{"formula": "Be2NiCo", "sg": "P4/mmm, #123", "case": "spin-orbit: if heavy", "xc": "phonons alone in r2SCAN, at 300 K", "phonon contribution to the electrical resistivity at 300 K [uOhm cm]": 4.95, "r2SCAN electron mean free path at 300 K, including any spin-orbit correction [nm]": 19.6}
{"formula": "Cu2Ni2FeGd", "sg": "Cmmm, #65", "xc": "phonons alone in PBEsol, with the spins held in order, at 300 K", "phonon contribution to the electrical resistivity at 300 K [uOhm cm]": 15.87, "electron MFP for e-ph scattering ℓe-ph(300 K) [nm]": 11.3}
{"formula": "Zr5Al3C7", "sg": "P3m1", "case": "spin-orbit: if heavy", "xc": "phonons alone in r2SCAN, at 300 K", "phonon contribution to the electrical resistivity at 300 K [uOhm cm]": 30.26, "r2SCAN electron mean free path at 300 K, including any spin-orbit correction [nm]": 15.7}
{"formula": "Cu3Au-type Ir3Ta", "case": "spin-orbit: if heavy", "xc": "the Boltzmann equation for a metal (on r2SCAN's electron-phonon coupling, with PBEsol's spin-orbit correction)", "phonon contribution to the electrical resistivity at 300 K [uOhm cm]": 9.58, "electrical resistivity due to phonon scattering at 300 K in the direction of highest conductivity (r²SCAN plus any spin-orbit coupling correction) [uOhm cm]": 9.58, "resistivity along the most resistive direction divided by that along the least resistive (r²SCAN, any spin-orbit correction included)": 1.00, "r2SCAN electron mean free path at 300 K, including any spin-orbit correction [nm]": 16.8, "Drude relaxation time at 300 K (r2SCAN, with any spin-orbit correction) [fs]": 19.9, "electrical resistivity of a square nanowire 8 nm wide at 300 K (r2SCAN, with any SOC correction) [uOhm cm]": 28.0}
{"formula": "Sc3TcC4", "sg": "Immm", "case": "spin-orbit: if heavy", "xc": "phonons alone in r2SCAN, at 300 K", "phonon contribution to the electrical resistivity at 300 K [uOhm cm]": 45.39, "r2SCAN electron mean free path at 300 K, including any spin-orbit correction [nm]": 7.3}
{"formula": "Al5RhNiMg", "sg": "P31m, #157", "case": "spin-orbit: if heavy", "xc": "phonons alone in r2SCAN, at 300 K", "phonon contribution to the electrical resistivity at 300 K [uOhm cm]": 29.13, "r2SCAN electron mean free path at 300 K, including any spin-orbit correction [nm]": 12.8}
{"formula": "TiMn2B4", "sg": "Immm", "xc": "phonons alone in PBEsol, with the spins held in order, at 300 K", "phonon contribution to the electrical resistivity at 300 K [uOhm cm]": 18.03, "electron MFP for e-ph scattering ℓe-ph(300 K) [nm]": 8.6}
{"formula": "Rh2MnSc", "sg": "P4/mmm, #123", "xc": "phonons alone in PBEsol, with the spins held in order, at 300 K", "phonon contribution to the electrical resistivity at 300 K [uOhm cm]": 8.29, "electron MFP for e-ph scattering ℓe-ph(300 K) [nm]": 34.1}
{"formula": "AlCo3Fe2", "sg": "I4/mmm, #139", "xc": "phonons alone in PBEsol, with the spins held in order, at 300 K", "phonon contribution to the electrical resistivity at 300 K [uOhm cm]": 5.57, "electron MFP for e-ph scattering ℓe-ph(300 K) [nm]": 28.2}
{"formula": "Sc3CS2", "sg": "C2/m, #12", "case": "spin-orbit: if heavy", "xc": "phonons alone in r2SCAN, at 300 K", "phonon contribution to the electrical resistivity at 300 K [uOhm cm]": 21.14, "r2SCAN electron mean free path at 300 K, including any spin-orbit correction [nm]": 8.7}
{"formula": "WTaCN", "sg": "Pmm2, #25", "case": "spin-orbit: if heavy", "xc": "the Boltzmann equation for a metal (on r2SCAN's electron-phonon coupling, with PBEsol's spin-orbit correction)", "phonon contribution to the electrical resistivity at 300 K [uOhm cm]": 24.89, "electrical resistivity due to phonon scattering at 300 K in the direction of highest conductivity (r²SCAN plus any spin-orbit coupling correction) [uOhm cm]": 21.15, "resistivity along the most resistive direction divided by that along the least resistive (r²SCAN, any spin-orbit correction included)": 1.69, "r2SCAN electron mean free path at 300 K, including any spin-orbit correction [nm]": 38.1, "Drude relaxation time at 300 K (r2SCAN, with any spin-orbit correction) [fs]": 59.1, "electrical resistivity of a square nanowire 8 nm wide at 300 K (r2SCAN, with any SOC correction) [uOhm cm]": 57.8}
{"formula": "TaHfB2N", "sg": "R3m, #160", "case": "spin-orbit: if heavy", "xc": "the Boltzmann equation for a metal (on r2SCAN's electron-phonon coupling, with PBEsol's spin-orbit correction)", "phonon contribution to the electrical resistivity at 300 K [uOhm cm]": 18.25, "electrical resistivity due to phonon scattering at 300 K in the direction of highest conductivity (r²SCAN plus any spin-orbit coupling correction) [uOhm cm]": 15.94, "resistivity along the most resistive direction divided by that along the least resistive (r²SCAN, any spin-orbit correction included)": 1.61, "r2SCAN electron mean free path at 300 K, including any spin-orbit correction [nm]": 9.8, "Drude relaxation time at 300 K (r2SCAN, with any spin-orbit correction) [fs]": 11.8, "electrical resistivity of a square nanowire 8 nm wide at 300 K (r2SCAN, with any SOC correction) [uOhm cm]": 32.9}